Computed values

crystal	symmetry	case	method	remark	result	experiment
Ca₅Pb₄Al	P4/mmm, tetragonal	-	r2SCAN+rVV10	-	DOS within ~0.2 eV of EF 0.359 states/eV per atom	-
AlHfTi₂N₄	P2/m, monoclinic	-	r2SCAN	-	volumetric mass density 7.529 g cm⁻³; average distance from each atom to its closest neighbor 2.108 Å; unit cell dimension a 5.252 Å; unit cell dimension b 3.014 Å; c-axis lattice parameter 5.272 Å; β (conventional cell) 109.3 °	-
Sc4RhCo3	P4/mmm	-	r2SCAN	-	DOS within ~0.2 eV of EF 0.423 states/eV per atom	-
MgLa2CoC	P4/mmm	at 8 GPa	TM	-	DOS within ~0.2 eV of EF 0.679 states/eV per atom	-
Cs₂NbO₃F	I4mm, tetragonal	-	LDA	-	calculated electronic band gap 1.49 eV	-
LaFe₂CoC	P4/mmm, tetragonal	-	SevenNet-l3i5 (machine-learned potential)	-	single-crystal elastic constant C44 18.85 GPa; isotropic Poisson ratio (VRH) 0.412	-
Pb₂Y₂ZnW₂O₁₂	R-3, rhombohedral	biaxially strained by +1% in the (0001) plane	r2SCAN	-	unit cell dimension a 5.655 Å; c-axis lattice parameter 26.33 Å; volumetric mass density 8.318 g cm⁻³; average distance from each atom to its closest neighbor 2.040 Å; minimum first-shell distance around Pb 2.537 Å; longest Pb–neighbour distance in the first coordination sphere 2.551 Å	-
Bi-IV	Cmce, orthorhombic	biaxially strained by -2.25% in the (010) plane	HSEsol+SOC	-	calculated electronic band gap 0.00 eV	Bi (phase not stated): band gap = 0.8 eV (monolayer, planar honeycomb bonded to SiC(0001), topologically nontrivial gap)
alpha-CF₄	-	at 0.5 GPa	rVV10	doubtful	directionally averaged hole effective mass (harmonic mean) 7.149 m0	-
Zr2MoC2	P-6m2	-	PET-OMAD-S (machine-learned potential)	-	heat of formation -0.51 eV/atom	-
ZrCo₂Ga	Fm-3m, cubic	in the ZrPd₂Ga lattice	LDA	-	total magnetic moment per atom 0.25 μB/atom	-
ordered HfS₁.₅Se₀.₅	Cm, monoclinic	-	rVV10	-	electron band mass 0.85 m0	-